At the hybrid DFT (HSE06) level, interstitial Cu in monoclinic HfO2 (P21/c) (net spin 1 μB at charge 0 and 0 μB at charge -1) (remark: one charge is never the lowest (negative U); such barriers missed their lab check, and real ones can be far lower) shows an electron capture barrier from Marcus theory (initial charge state 0) of 0.00 eV.
At the DD-r2SCAN level, a silicon antisite on the carbon site in 4H-silicon carbide (C(k) site, total magnetization 1 μ_B (q = +1) and 0 μ_B (q = 0)) (remark: such barriers missed their lab check, and real ones can be far lower) shows a Marcus activation energy for hole capture by the defect in charge state 0 of 0.00 eV.
At the HISS level, Al on Si's site next to Au on Si's site in diamond cubic Si (Fd-3m) (net spin 2 μB at charge 0 and 1 μB at charge -1) (remark: the spin is unsure; such barriers missed their lab check, and real ones can be far lower) shows an electron capture barrier from Marcus theory (initial charge state 0) of 0.41 eV and a Marcus activation energy for hole capture by the defect in charge state -1 of 0.49 eV.